Calculated properties

quadruple perovskite YMn₃Al₄O₁₂ by r²SCAN+U and HSE06 => ν of the strongest IR band 563 cm^-1, integrated molar absorption coefficient of the strongest IR band 5235 km/mol, total IR intensity 17629 km/mol, wavenumber of the highest-lying longitudinal polar phonon 788 cm^-1
CaPO₃F·2H₂O in P-1, #2 by r²SCAN+rVV10 and r²SCAN => ν of the strongest IR band 3221 cm^-1, integrated molar absorption coefficient of the strongest IR band 1635 km/mol, total IR intensity 9212 km/mol, wavenumber of the highest-lying longitudinal polar phonon 3703 cm^-1
Ba₄MnTaO₈ in Cmmm, #65 by r²SCAN+U and HSE06 => ν of the strongest IR band 263 cm^-1, integrated molar absorption coefficient of the strongest IR band 2321 km/mol, total IR intensity 13280 km/mol, wavenumber of the highest-lying longitudinal polar phonon 635 cm^-1
Li4SeO5 in C2/c by r²SCAN => ν of the strongest IR band 495 cm^-1, integrated molar absorption coefficient of the strongest IR band 782 km/mol, total IR intensity 5070 km/mol, wavenumber of the highest-lying longitudinal polar phonon 830 cm^-1
Hf₂O(AsO₄)₂ in C2/m, #12 by r²SCAN => ν of the strongest IR band 836 cm^-1, integrated molar absorption coefficient of the strongest IR band 1547 km/mol, total IR intensity 11607 km/mol, wavenumber of the highest-lying longitudinal polar phonon 1023 cm^-1
Cu(AsF6)F in Imma by r²SCAN and HSE06 => ν of the strongest IR band 607 cm^-1, integrated molar absorption coefficient of the strongest IR band 565 km/mol, total IR intensity 1992 km/mol, wavenumber of the highest-lying longitudinal polar phonon 792 cm^-1
double perovskite Sr₂NdBiO₆ by r²SCAN => ν of the strongest IR band 264 cm^-1, integrated molar absorption coefficient of the strongest IR band 1015 km/mol, total IR intensity 7940 km/mol, wavenumber of the highest-lying longitudinal polar phonon 626 cm^-1
MnV(PO₄)₂F₂ in P-1, #2 by r²SCAN+U and HSE06 => ν of the strongest IR band 860 cm^-1, integrated molar absorption coefficient of the strongest IR band 5142 km/mol, total IR intensity 21875 km/mol, wavenumber of the highest-lying longitudinal polar phonon 1219 cm^-1
Sn(NH₂)₂F₂ in C2/m, #12 by r²SCAN+rVV10 and r²SCAN => ν of the strongest IR band 3339 cm^-1, integrated molar absorption coefficient of the strongest IR band 1234 km/mol, total IR intensity 3840 km/mol, wavenumber of the highest-lying longitudinal polar phonon 3514 cm^-1
BaTm₂S₄ in Pnma, #62 by r²SCAN+rVV10 and r²SCAN => ν of the strongest IR band 191 cm^-1, integrated molar absorption coefficient of the strongest IR band 1090 km/mol, total IR intensity 3121 km/mol, wavenumber of the highest-lying longitudinal polar phonon 337 cm^-1
LaBiO₄ in I4₁/a, #88 by r²SCAN => ν of the strongest IR band 567 cm^-1, integrated molar absorption coefficient of the strongest IR band 1513 km/mol, total IR intensity 4660 km/mol, wavenumber of the highest-lying longitudinal polar phonon 656 cm^-1
BaAg₂SiSe₃S in P1, #1 by r²SCAN+rVV10 and r²SCAN => ν of the strongest IR band 496 cm^-1, integrated molar absorption coefficient of the strongest IR band 516 km/mol, total IR intensity 1870 km/mol, wavenumber of the highest-lying longitudinal polar phonon 517 cm^-1
LaB3O6 in C2/c by r²SCAN => ν of the strongest IR band 1399 cm^-1, integrated molar absorption coefficient of the strongest IR band 2518 km/mol, total IR intensity 10378 km/mol, wavenumber of the highest-lying longitudinal polar phonon 1551 cm^-1
KGaH₄ in Pnma, #62 by r²SCAN => ν of the strongest IR band 1770 cm^-1, integrated molar absorption coefficient of the strongest IR band 817 km/mol, total IR intensity 4551 km/mol, wavenumber of the highest-lying longitudinal polar phonon 1904 cm^-1
Ca₅Sn₂As₆ in Pbam, #55 by r²SCAN+rVV10 and r²SCAN => ν of the strongest IR band 186 cm^-1, integrated molar absorption coefficient of the strongest IR band 847 km/mol, total IR intensity 4396 km/mol, wavenumber of the highest-lying longitudinal polar phonon 258 cm^-1
β-CrPO₄ by PBEsol+U => ν of the strongest IR band 831 cm^-1, integrated molar absorption coefficient of the strongest IR band 1582 km/mol, total IR intensity 5663 km/mol, wavenumber of the highest-lying longitudinal polar phonon 1174 cm^-1